{"compound": "In-Ga-Zn oxide (amorphous, 1:4:1 metal atomic ratio)", "system": "O atom (neighbours Zn at 1.95 Å (which has 5 O), Zn at 1.97 Å (4 O), Zn at 2.09 Å (4 O), In at 2.12 Å (5 O)), defect-free, melt-quenched sample 4", "method": "r2SCAN ΔSCF", "remark": "not checked against measurements; a learned potential made the glass", "O 1s binding energy relative to the average for oxygen in the defect-free film [eV]": -0.43}
{"compound": "non-crystalline In-Ga oxide of metal composition In:Ga = 1:2", "system": "O atom (neighbours Ga at 1.83 Å (which has 4 O), Ga at 1.90 Å (3 O), In at 2.11 Å (5 O); 2.42 Å from the defect) at an O vacancy holding one H (charge +1; as H on metal; the missing O was bonded to 1 In and 2 Ga; nearest metals Ga at 1.7 Å, In at 2.2 Å, Ga at 2.4 Å, In at 3.2 Å and Ga at 3.6 Å)", "method": "HSE06 ΔSCF on r2SCAN geometries", "remark": "not checked against measurements; a learned potential made the glass; without the cell's charged background, about 0.2 eV higher per unit of positive charge", "O 1s binding energy relative to the average for oxygen in the defect-free film [eV]": 0.86}
{"compound": "OH-terminated bixbyite In₂O₃(111) with a bridging OH density of 3.4 nm⁻²", "system": "O atom (in C2H6InO3; bonded to 2 O) of the adsorbed product of the step O-InMe2* + O3 → O-InMe(CH2-OOOH)* (earlier: InMe3 binds at O-H and loses Me as CH4), surface coverage 0.56 nm⁻²", "method": "PBEsol ΔSCF on r2SCAN+rVV10 geometries", "remark": "not checked against measurements; the product may have lower forms; less sure, as electrons probably drifted into a level that the hole pulls down", "core-level O 1s binding-energy shift relative to O bonded to 2 O in gaseous O₃ [eV]": -8.19}
{"compound": "non-crystalline Ga-Zn oxide of metal composition Ga:Zn = 2:1", "system": "O atom (of a hydroxyl; neighbours Ga at 1.92 Å (which has 4 O), Zn at 2.05 Å (3 O), Zn at 2.28 Å (5 O); H at 1.008 Å; 1.01 Å from the defect) at interstitial H (charge -1; as a hydroxyl; nearest metals Ga at 2.3 Å, Zn at 2.4 Å, Ga at 2.5 Å, Ga at 2.5 Å and Zn at 2.7 Å)", "method": "HSE06 ΔSCF on r2SCAN geometries", "remark": "a learned potential made the glass; metals trap two of the electrons; includes a lasting rearrangement of the glass; without the cell's charged background, about 0.2 eV higher per unit of positive charge", "O 1s binding energy relative to the average for oxygen in the defect-free film [eV]": 0.85}
{"compound": "trimethylsilylated α-cristobalite SiO₂(101) (2.4 OSiMe3/nm², 2.4 OH/nm²)", "system": "O atom (in C5H5F3O2; bonded to H and C; donating an H bond to O) of reacted trifluoroacetylacetone (enol) (turned into C6H8F3O2 (with CH3 from the slab, on Si)), surface coverage 0.61 nm⁻²", "method": "PBEsol ΔSCF on r2SCAN+rVV10 geometries", "remark": "not checked against measurements; one of several forms of this termination; other products may be lower", "core-level O 1s binding-energy shift (relative to O bonded to H and C in gaseous Htfac) [eV]": -1.49}
{"compound": "amorphous ZrO2 on amorphous Al2O3", "system": "O atom (bonded to 3 Zr at 2.04 to 2.09 Å; 2.3 Å from the defect's centre; 4.2 Å into the amorphous ZrO2 from the interface) at interstitial H (charge -1; 2.0 Å into the amorphous ZrO2 from the interface) in a stack", "method": "r2SCAN ΔSCF on HSE06 geometries", "remark": "atoms' shifts narrowly missed their lab check; one small model of the interface", "O 1s chemical shift relative to the same atom in the absence of the defect [eV]": -0.25}
{"compound": "In-Ga-Zn oxide (amorphous, 4:1:1 metal atomic ratio)", "system": "O atom (neighbours Zn at 1.91 Å (which has 4 O), In at 2.06 Å (5 O), In at 2.19 Å (4 O); 3.68 Å from the defect) at an O vacancy holding one H (charge -1; as H on metal; the missing O was bonded to 3 In and 1 Zn; nearest metals In at 1.9 Å, Zn at 2.2 Å, In at 2.3 Å, In at 2.5 Å and Ga at 3.2 Å)", "method": "HSE06 ΔSCF on r2SCAN geometries", "remark": "not checked against measurements; a learned potential made the glass; it may ionize in a larger cell; metals trap two of the electrons, and in HSE06 such forms are almost never as stable as charge +1; without the cell's charged background, about 0.2 eV higher per unit of positive charge", "O 1s binding energy relative to the average for oxygen in the defect-free film [eV]": -1.01}
{"compound": "non-crystalline In-Ga oxide of metal composition In:Ga = 1:1", "system": "O atom (neighbours Ga at 1.83 Å (which has 4 O), Ga at 1.88 Å (4 O), In at 2.18 Å (6 O); 2.45 Å from the defect) at interstitial H (charge -1; as H on metal; nearest metals Ga at 1.5 Å, Ga at 2.6 Å, Ga at 2.9 Å, In at 2.9 Å and Ga at 3.0 Å)", "method": "LAK ΔSCF on r2SCAN geometries", "remark": "not checked against measurements; a learned potential made the glass; usually not the lowest form at this charge; includes a lasting rearrangement of the glass; without the cell's charged background, about 0.2 eV higher per unit of positive charge", "O 1s binding energy relative to the average for oxygen in the defect-free film [eV]": -0.40}
{"compound": "In-Ga-Zn oxide (amorphous, 1:3:6 metal atomic ratio)", "system": "O atom (neighbours Ga at 1.88 Å (which has 5 O), Zn at 1.88 Å (4 O), Zn at 1.92 Å (4 O); 3.15 Å from the defect) at interstitial H (charge -1; as H on metal; nearest metals Zn at 1.6 Å, Zn at 1.9 Å, Zn at 2.7 Å, Ga at 2.9 Å and Zn at 3.3 Å)", "method": "r2SCAN ΔSCF", "remark": "not checked against measurements; a learned potential made the glass; usually not the lowest form at this charge; includes a lasting rearrangement of the glass; without the cell's charged background, about 0.2 eV higher per unit of positive charge", "O 1s binding energy relative to the average for oxygen in the defect-free film [eV]": -0.40}
{"compound": "hexagonal La₂O₃", "system": "hydrogen interstitial next to germanium on the lanthanum site, charge +2, atom: O with 1 H at 0.98 Å, 5 La at 2.55 to 2.86 Å and 1 O at 2.80 Å, 1.0 Å from the defect", "method": "r2SCAN ΔSCF", "remark": "such values missed their lab check", "ΔEB(O 1s) relative to the same site in the perfect lattice [eV]": 2.63, "O 1s core-level binding energy shift relative to the average over O sites in the perfect crystal [eV]": 2.36, "O 1s BE shift due to initial-state effects, relative to the same lattice site in the pristine bulk [eV]": 1.57, "ΔEB(O 1s) due to final-state effects (vs. the same site in the pristine host) [eV]": 1.06}
{"compound": "non-crystalline In-Zn oxide of metal composition In:Zn = 5:1", "system": "O atom (neighbours In at 2.12 Å (which has 5 O), In at 2.17 Å (5 O), In at 2.22 Å (6 O)), defect-free, melt-quenched sample 6", "method": "r2SCAN ΔSCF", "remark": "not checked against measurements; a learned potential made the glass", "O 1s binding energy relative to the average for oxygen in the defect-free film [eV]": 0.17}
{"compound": "fluorinated monoclinic HfO₂(001) surface with 7.6 bridging F atoms per nm²", "system": "O atom (bonded to N, and to Hf of the surface) of intact adsorbed N2O, surface coverage 0.95 nm⁻²", "method": "HSE06 ΔSCF on r2SCAN+rVV10 geometries", "remark": "not checked against measurements; one of several forms of this termination; the surface is metastable, as it has a lower form", "O 1s binding energy minus that of O bonded to N in gaseous N₂O [eV]": -0.17}
{"compound": "amorphous HfO2 on amorphous SiO2", "system": "O atom (bonded to 1 Si at 1.61 Å and 2 Hf at 2.16 to 2.22 Å; 3.9 Å from the defect's centre; 1.0 Å into the amorphous HfO2 from the interface) at an O vacancy with added H (charge -1; 1.5 Å into the amorphous HfO2 from the interface) in a stack", "method": "r2SCAN ΔSCF on HSE06 geometries", "remark": "atoms' shifts narrowly missed their lab check; one small model of the interface", "oxygen 1s binding energy minus its average over the interior of the amorphous HfO₂ lacking the defect [eV]": 0.67}
{"compound": "non-crystalline In-Zn oxide of metal composition In:Zn = 1:2", "system": "O atom (neighbours Zn at 1.93 Å (which has 4 O), Zn at 1.96 Å (4 O), In at 2.16 Å (6 O), Zn at 2.28 Å (5 O); 3.98 Å from the defect) at an O vacancy (charge 0; the missing O was bonded to 1 In and 3 Zn; nearest metals Zn at 1.5 Å, Zn at 1.7 Å, Zn at 1.8 Å, In at 2.8 Å and In at 2.9 Å)", "method": "LAK ΔSCF on r2SCAN geometries", "remark": "not checked against measurements; a learned potential made the glass", "O 1s binding energy relative to the average for oxygen in the defect-free film [eV]": -0.19}
{"compound": "fluorinated bixbyite Y₂O₃(111) surface (3.1 bridging F/nm²)", "system": "O atom (in C2H3O2; bonded to C, and to 2 Y of the surface) of reacted acetic acid (split into C2H3O2 (on Y) and H (on O)), surface coverage 0.52 nm⁻²", "method": "HSE06 ΔSCF on r2SCAN+rVV10 geometries", "remark": "not checked against measurements; other products may be lower", "O 1s binding energy minus that of O bonded to C in gaseous AcOH [eV]": -1.59}
{"compound": "In-Ga-Zn oxide (amorphous, 1:1:2 metal atomic ratio)", "system": "O atom (neighbours Ga at 1.91 Å (which has 4 O), Ga at 1.98 Å (4 O), In at 2.19 Å (5 O), In at 2.26 Å (6 O); 2.0 Å from the defect) at an O vacancy (charge +2; the missing O was bonded to 1 In and 2 Ga; nearest metals Ga at 1.8 Å, In at 2.4 Å, Ga at 2.7 Å, Ga at 3.2 Å and In at 3.6 Å)", "method": "LAK ΔSCF on r2SCAN geometries", "remark": "not checked against measurements; a learned potential made the glass; without the cell's charged background, about 0.2 eV higher per unit of positive charge", "O 1s binding energy relative to the average for oxygen in the defect-free film [eV]": 1.02}